Computed values

We ran r2SCAN meta-GGA on chalcopyrite BeSnAs2 (remark: without LO-TO splitting) and found that its highest Γ-point phonon frequency is 517 1/cm.

We ran vdW-DF-C09 on rhombohedral PdNi2Ge4 in R-3m (+4.5% biaxial strain in the (0001) plane) and found that its theoretical bandgap is 0.00 eV.

We ran DFT (PBEsol) on CuIn2AsS2 in I-4m2 and found that its G_VRH is 25.07 GPa, its E_VRH is 66.89 GPa, its elastic tensor component C11 is 113.9 GPa, its elastic tensor component C12 is 34.86 GPa, its elastic tensor component C13 is 56.16 GPa and its elastic tensor component C33 is 84.14 GPa.

We ran r2SCAN+SOC on CsCl-type CoSi in Pm-3m (-0.75% biaxial strain in the (001) plane) and found that its net spin moment is 0.45 μB/atom.

When rhombohedral Pb4SnTe5 in R-3m (-1% biaxial strain in the (0001) plane) is calculated with r2SCAN meta-GGA, the strain along the (0001) plane normal is 1.004 %.

When tetragonal niobium(II) oxide in P4/nmm is calculated with DFT (PBEsol), the DOS within ~0.2 eV of EF is 0.705 states/eV per atom and the ⟨vF⟩ is 3.511 10⁵ m/s.

When hexagonal W2AlC in P63/mmc (-1.5% biaxial strain in the (10-10) plane) is calculated with r2SCAN+D3(BJ), the DOS within ~0.2 eV of EF is 0.617 states/eV per atom, the energy relative to the unstrained structure is 6.922 meV per atom and the half-trace of the in-plane stress tensor (compression negative) is -5.601 GPa.

We ran TM on trigonal GaB2P3 in P3m1 and found that its V/N is 14.1 Å³/atom.

When α-stannous sulfide (+1.5% biaxial strain in the (001) plane) is calculated with HISS, the minimum optical phonon frequency ω_min at the Γ point (imaginary modes negative) is 38.34 1/cm.

We ran DFT-LDA on rhombohedral Y6BiO12 in R-3 and found that its V/N is 13.4 Å³/atom.

When tetragonal Au2Cu2TiS4 in I-42m is calculated with BLYP, the V/N is 22.1 Å³/atom.

We ran PET-MAD-S 1.6 (machine-learned potential) on hexagonal BaAuSn in P63/mmc and found that its G_VRH is 22.78 GPa, its E_VRH is 58.14 GPa, its elastic tensor component C11 is 89.98 GPa, its elastic tensor component C12 is 43.28 GPa, its elastic tensor component C13 is 25.06 GPa and its elastic tensor component C33 is 49.23 GPa.

We ran PET-OMat-S (machine-learned potential) on tetragonal Be2ZnHgSe4 in I-4 (remark: without LO-TO splitting) and found that its highest Γ-point phonon frequency is 490 1/cm.

We ran DFT (PBEsol) on tetragonal Hf2N2O in I4/mmm and found that its static dielectric constant κ is 12.9.

We ran r2SCAN+rVV10 on monoclinic WTlOBr4 in C2/m (+1.6% biaxial strain in the (100) plane) and found that its V/N is 26.4 Å³/atom.

When rhombohedral CrNiO3 in R-3 is calculated with DFT (PBEsol) (remark: without LO-TO splitting), the highest Γ-point phonon frequency is 625 1/cm.

When rhombohedral PbZnSe2 in R3m is calculated with rVV10, the bulk modulus K is 39 GPa.

When orthorhombic Hf2AlSi2 in Immm is calculated with DFT (PBEsol), the theoretical bandgap is 0.00 eV.

When orthorhombic BaCdSn in Cmcm is calculated with DFT (PBEsol), the theoretical bandgap is 0.00 eV.

When orthorhombic Cs2InP in Amm2 is calculated with PBEsol+D3(BJ), the V/N is 37.3 Å³/atom.

We ran DFT-LDA on trigonal Cu3CdZn2O6 in P3m1 (remark: doubtful: it includes the strain energy of another functional's geometry) and found that its formation enthalpy is -1.01 eV per atom.

We ran r2SCAN+D3(BJ)-ATM on trigonal ZnSc2GeO6 in P-3m1 and found that its theoretical bandgap is 0.00 eV.

When monoclinic NiCu2Sn4 in C2/m is calculated with PET-OMat-S (machine-learned potential) (remark: without LO-TO splitting), the highest Γ-point phonon frequency is 219 1/cm.

We ran HSE06+BSE on Cd2Zr3O8 in C2/m (-0.8% uniaxial strain along [001]) and found that its BSE refractive index at 589 nm is 2.177.